First-principles data

compound & system & theory & remark & Cr–Ge stretching force constant for the 4 nearest Ge neighbors [eV/Å²] & Cr–Ge stretching force constant for the 5th to 10th nearest Ge atoms [eV/Å²] \\
\hline
diamond-cubic germanium & Cr interstitial (Cr_i), charge +1, 5 unpaired electrons & PBEsol & the host's gap nearly or wholly closes in this functional; rough, as an atom is too loosely held to be harmonic; sensitive to a small gap between the defect's levels & 3.7 & 0.9 \\